Computed values

- Sc4GaSiO (Cmcm): r2SCAN shear modulus μ 58.7 GPa, Young's modulus (Y) 147 GPa, negative ratio of transverse to axial strain 0.25, theoretical density 3.84 g/cm3, hydrostatic bulk modulus 98.7 GPa, universal elastic anisotropy index 0.37
- LaTiPd6 (P4/mmm): r2SCAN free-carrier plasma energy without interband screening 3.37 eV, lowest-energy plasmon 10.06 eV, solar absorptance at zero transmittance 45 %, daylight transmission at 10 nm thickness 18 %, hyperbolic bandwidth 0.00 eV, mean interband ε″ (800–2500 nm) 18
- Tl2CuZnF6 (I4/mmm): r²SCAN shifted to the HSE06 gap n⊥c (λ = 589 nm) 1.84, refractive index along the c axis at 589 nm 1.77
- C6H4Cl2N2NiO (P2/c): r²SCAN+rVV10 shear modulus μ 11.8 GPa, Young's modulus (Y) 30.8 GPa, negative ratio of transverse to axial strain 0.30, theoretical density 2.27 g/cm3, hydrostatic bulk modulus 25.0 GPa, universal elastic anisotropy index 2.6
- ThRuHg (Cmcm): r2SCAN L* 78, a* coordinate in CIELAB color space 2, b* (CIELAB color) -3, C* (CIELAB color) 3
- C10H16CaCuO10 (P-1): r²SCAN+rVV10 stiffness matrix element C24 -2.4 GPa, stiffness matrix element C25 -2.0 GPa, stiffness matrix element C26 2.3 GPa, stiffness matrix element C34 -6.1 GPa, stiffness matrix element C35 9.9 GPa, stiffness matrix element C36 -2.0 GPa
- YNi4ZnSn2 (R-3m): r2SCAN ħω_p 4.81 eV, RMS Fermi velocity 5.10 ×10⁵ m/s, product of resistivity and mean free path 11.5 ×10⁻¹⁶ Ω m², plasma frequency along the direction where it is lowest 3.61 eV, maximum plasma frequency 5.30 eV, ρλ product along the best axis 9.50 ×10⁻¹⁶ Ω m²
- La2SeS2 (Cmc21): r²SCAN+rVV10 bulk-to-shear modulus ratio 2.15, longitudinal acoustic velocity 4.66 km s⁻¹, transverse elastic wave velocity vt 2.49 km s⁻¹, vm 2.79 km s⁻¹, characteristic Debye temperature Θ 280 K, κ_min 0.61 W/(m K)
- Sr2PdIn7 (P-4m2): r2SCAN interband imaginary permittivity ε″ at 0.5 eV 54, interband imaginary permittivity ε″ at 0.75 eV 35, interband imaginary permittivity ε″ at 1 eV 22, interband imaginary permittivity ε″ at 1.25 eV 19, interband imaginary permittivity ε″ at 1.5 eV 32, interband imaginary permittivity ε″ at 2 eV 25
- Fe2O2(TeO3) (P21/c): r²SCAN+U total magnetic moment per atom 0.0 μB/atom
- Pd2AgGa6 (C2/m): r2SCAN mean atomic volume 17 A^3/atom
- Sc2AuN (Cmcm): r2SCAN electronic density of states N(EF) with SO coupling 0.54 per eV per atom
- ScCuAgZn (F-43m): r2SCAN formation enthalpy -0.2 eV atom⁻¹
- Ag2AsSe5 (P1): r²SCAN+rVV10 electric field gradient Vzz at As -15.2 ×10²¹ V/m², quadrupole asymmetry parameter for arsenic 0.32, abs(CQ) for As 114 MHz, maximum arsenic nuclear quadrupole resonance (NQR) frequency 58.1 MHz
- ordered Sn0.5Si0.5F3 (C2/c): r2SCAN bulk-to-shear modulus ratio 1.35, longitudinal acoustic velocity 3.60 km s⁻¹, transverse elastic wave velocity vt 2.20 km s⁻¹, vm 2.43 km s⁻¹, characteristic Debye temperature Θ 309 K, κ_min 0.82 W/(m K)
- ZrSnS2 (R-3m): r2SCAN mean atomic volume 24 A^3/atom
- C19H16BrP (P21): r²SCAN+rVV10 C–H nearest-neighbor distance 1.08 angstrom, minimum C–C interatomic distance 1.37 angstrom, H–P nearest-neighbor distance 1.42 angstrom, C–Br nearest-neighbor distance 1.92 angstrom
- Ni2FeSbO6 (R3): r²SCAN+U average electron effective mass 18.00 m_0
- Cs5Rb3Br8 (R-3m): r²SCAN+rVV10 average Bader charge of Cs 0.83 e, average Bader charge of Rb 0.84 e, average Bader charge of Br -0.84 e
- Sr2NiRh3Sn4 (P-4m2): r2SCAN interband imaginary permittivity ε″ at 3 eV 6.3, interband imaginary permittivity ε″ at 5 eV 6.3
- Pr9Ga4 (I4/m): r2SCAN n(Pr 5d) per atom summed over filled states 2.2, occupied Pr 5d band centre relative to EF -1.29 eV, n(Ga 4s) per atom summed over filled states 1.2, occupied Ga 4s band centre relative to EF -6.00 eV, n(Ga 4p) per atom summed over filled states 2.2, occupied Ga 4p band centre relative to EF -1.51 eV
- La2CrN3 (C2/c): r2SCAN n(N 2p) per atom summed over filled states 4.0, occupied N 2p band centre relative to EF -3.73 eV
- calcite-type AlBO3: r2SCAN stiffness matrix element C11 534 GPa, stiffness matrix element C12 150 GPa, stiffness matrix element C13 93.5 GPa, stiffness matrix element C33 354 GPa, stiffness matrix element C44 120 GPa, stiffness matrix element C14 24.1 GPa
- ordered La3AsSe1.5S0.5 (C2/m): r²SCAN+rVV10 spectral position of the reflectivity minimum 680 nm, reflectance R(λ_dip) 7 %